{"compound": "clean copper (111) surface", "system": "(tert-butylimido)tris(dimethylamido)tantalum adsorbed on a full inhibitor layer of aniline (bound by aniline → C6H6N* + ½ H2; 5.4 per nm²), 1.48 nm² cell, gas at 10 Pa", "method": "transition-state theory on rev-vdW-DF2//r2SCAN+rVV10", "remark": "not checked against measurements; with estimated vibrations", "log10(equilibrium coverage) of the molecularly adsorbed species at 250 °C, as a fraction of sites and with reactions neglected": -10.8}
{"compound": "clean tungsten (110) surface", "system": "reaction HfCl4 → HfCl3* + Cl* at a full inhibitor layer of phenol (bound by phenol → C6H5O* + ½ H2; 2.7 per nm²), 1.48 nm² cell", "method": "rev-vdW-DF2//r2SCAN+rVV10", "remark": "not checked against measurements", "reaction energy before product desorption, relative to the separated reactants [eV]": -1.14}
{"compound": "bare TiN(100)", "system": "WOCl4 adsorbed on a full inhibitor layer of butanethiol (bound by BuSH → C4H9S* + ½ H2; 5.6 per nm²), less one molecule per cell,, 1.78 nm² cell, gas at 10 Pa", "method": "transition-state theory on r2SCAN+rVV10", "remark": "not checked against measurements; it binds more strongly between the inhibitors; rates may be too high at low temperature; the adsorbed precursor is ionized, so this holds only at about one per cell; the reference layer relaxed to a lower form; with estimated vibrations", "log10(equilibrium coverage) of the molecularly adsorbed species at 400 °C, as a fraction of sites and with reactions neglected": -6.5}
{"compound": "bare Ru(10-10)", "system": "reaction HfCl4 → HfCl3* + Cl* at a full inhibitor layer of aniline (bound by aniline → C6H6N* + ½ H2; 3.3 per nm²), less one molecule per cell,, 0.92 nm² cell, gas at 10 Pa", "method": "transition-state theory on optB88-vdW//r2SCAN+rVV10", "remark": "not checked against measurements; its electronic state is in doubt; r2SCAN+rVV10's magnetism here may be an artefact; with estimated vibrations", "Arrhenius activation energy referenced to the adsorbed state at 250 °C [eV]": 0.49, "log10(k/s⁻¹) from the adsorbed state at 250 °C": 8.4, "log10 of the reverse rate constant in s⁻¹ at 250 °C": 3.4, "log10 of the forward rate per site in s⁻¹ at 250 °C, ignoring the reverse reaction": 4.1}
{"compound": "amorphous InGaZnO4 surface bearing 6.9 OH groups per nm²", "system": "reaction O-H* + RuCp2 → O-Ru(C5H5)* + CpH (RuCp2 = bis(cyclopentadienyl)ruthenium), 1.16 nm² cell", "method": "r2SCAN+rVV10", "remark": "one patch of a glass that a learned potential made; the slab has a lower form", "Bader charge on the reacting H atom in the transition state [e]": 0.22, "Bader charge on the reacting Ru atom in the transition state [e]": 0.79}
{"compound": "amorphous HfO2 surface bearing 6.7 OH groups per nm²", "system": "reaction [C5H7O2]* + MoCl5 → Cl* + [C5H7O2]MoCl4* at a full inhibitor layer of acetylacetone (enol) (bound by Hacac + OH* → C5H7O2* + H2O; 3.3 per nm²), 1.19 nm² cell, gas at 10 Pa", "method": "transition-state theory on r2SCAN+rVV10", "remark": "not checked against measurements; an electron may have moved between the precursor and the surface; one patch of a glass that a learned potential made; the adsorbed precursor is ionized, so this holds only at about one per cell; with estimated vibrations", "log10 of the prefactor of the reaction from the adsorbed state in s⁻¹ at 400 °C": 10.5, "log10(k/s⁻¹) from the adsorbed state at 400 °C": -0.1}
{"compound": "hydroxylated hexagonal La2O3(0001) slab with a surface OH concentration of 10.0 nm⁻²", "system": "reaction O-H* + Hf(NMe2)4 → O-Hf(NMe2)3* + HNMe2 (Hf(NMe2)4 = tetrakis(dimethylamido)hafnium) at a full inhibitor layer of butanethiol (bound by BuSH + OH* → C4H9S* + H2O; 5.8 per nm²), less one molecule per cell,, 1.20 nm² cell", "method": "HSE06-D3(BJ)//r2SCAN+rVV10", "remark": "not checked against measurements; from a constrained structure, not a true saddle; the slab has a lower form; the surface has many forms, and lower ones may exist", "energy of the transition state with respect to the separated reactants [eV]": 4.23, "barrier height measured from the adsorbed state [eV]": 4.97, "transition-state destabilization by the inhibitor (positive if raised), inhibited minus uninhibited surface at their respective best sites [eV]": 6.15}
{"compound": "bare cubic TaN(100), distorted", "system": "reaction Mo(C6H6)2 → C12H11Mo* + H* (by C-H scission, on the surface's metal atoms), 1.54 nm² cell", "method": "r2SCAN+rVV10", "remark": "this method missed its lab check on barriers; a lower, reacted state exists; a structure isn't fully relaxed; the ideal slab's distortion is peculiar to this cell; the saddle may be that of another motion", "barrier height measured from the adsorbed state [eV]": 1.71}
{"compound": "amorphous Al2O3 surface bearing 7.2 OH groups per nm²", "system": "reaction O-H* + Si(nPr)Cl3 → O-Si(nPr)Cl2* + HCl (Si(nPr)Cl3 = trichloro(propyl)silane), 1.11 nm² cell, gas at 10 Pa", "method": "transition-state theory on r2SCAN+rVV10", "remark": "this method missed its lab check on sticking probabilities; a lower path may exist; an adduct forms first, over the path's highest saddle; includes a surface proton's move; one patch of a glass that a learned potential made; other bonds change too; the slab has a lower form", "log10 of the net rate per site in s⁻¹ at 150 °C, ignoring competing reactions": 3.4, "log10 of the net rate per site in s⁻¹ at 250 °C, ignoring competing reactions": 2.4, "log10 of the net rate per site in s⁻¹ at 350 °C, ignoring competing reactions": 1.7, "log10 of the net rate per site in s⁻¹ at 450 °C, ignoring competing reactions": 1.2}
{"compound": "amorphous SiO2 surface bearing 4.1 OH groups per nm²", "system": "(ethylcyclopentadienyl)(pyrrolyl)ruthenium adsorbed on a full inhibitor layer of (dimethylamino)trimethylsilane (bound by SiMe3(NMe2) + H* → SiC3H9* + C2H7N; 2.8 per nm²), less one molecule per cell,, 1.45 nm² cell, gas at 10 Pa", "method": "transition-state theory on rev-vdW-DF2//r2SCAN+rVV10", "remark": "not checked against measurements; one patch of a glass that a learned potential made; the slab has a lower form; with estimated vibrations", "log10(equilibrium coverage) of the molecularly adsorbed species at 250 °C, as a fraction of sites and with reactions neglected": -8.7}
{"compound": "amorphous WO3 with 4.1 OH per nm² (a model of tungsten's native oxide)", "system": "reaction C4H10O3P* + H2 → BuPO3H2 + H* at a full inhibitor layer of butylphosphonic acid (bound by BuPO3H2 + OH* → PC4H10O3* + H2O; 1.4 per nm²), 1.46 nm² cell", "method": "optB88-vdW//r2SCAN+rVV10", "remark": "r2SCAN+rVV10 missed its lab check on layers' densities and losses; a lower path may exist; one patch of a glass that a learned potential made", "barrier height measured from the adsorbed state [eV]": 2.27, "energy of the transition state with respect to the separated reactants [eV]": 2.14}
{"compound": "Si(100)-(2×1), with one Cl on each dimer atom", "system": "reaction Cl* + Hf(NEtMe)4 → NEtMe* + HfCl(NEtMe)3 (Hf(NEtMe)4 = tetrakis(ethylmethylamido)hafnium), 1.18 nm² cell", "method": "r2SCAN+rVV10", "lower bound on the saddle-point imaginary frequency [cm⁻¹]": 103, "zero-point energy of the transition state less that of the separated reactants [eV]": 0.08}
{"compound": "clean molybdenum (110) surface", "system": "reaction [C12H28NSi]* + MoO2Cl2 → Cl* + [C12H28NSi]MoO2Cl* at a full inhibitor layer of (dimethylamino)dimethyl(octyl)silane (bound by SiMe2(nOct)(NMe2) → SiC12H28N* + ½ H2; 2.6 per nm²), 1.54 nm² cell, gas at 10 Pa", "method": "transition-state theory on r2SCAN+rVV10", "remark": "not checked against measurements; from a constrained structure, not a true saddle; the adsorbed precursor is ionized, so this holds only at about one per cell; the product can fall back, so it assumes a further step that takes 1 s; the top may be a constrained point on the way into the layer; with estimated vibrations", "log10 of the net rate per site in s⁻¹ at 250 °C, ignoring competing reactions": -8.2, "log10 of the net rate per site in s⁻¹ at 400 °C, ignoring competing reactions": -9.4, "log10 of the net rate per site in s⁻¹ at 550 °C, ignoring competing reactions": -10.3}
{"compound": "bare C54-TiSi2(001)", "system": "H2 adsorbed on a full inhibitor layer of butylphosphonic acid (bound by BuPO3H2 → PC4H10O3* + H*; 3.8 per nm²), 1.57 nm² cell, gas at 10 Pa", "method": "transition-state theory on optB88-vdW//r2SCAN+rVV10", "remark": "r2SCAN+rVV10 missed its lab check on layers' densities and losses; may be too slow, as its settled product isn't used; the slab has a lower form", "log10(equilibrium coverage) of the molecularly adsorbed species at 250 °C, as a fraction of sites and with reactions neglected": -8.8}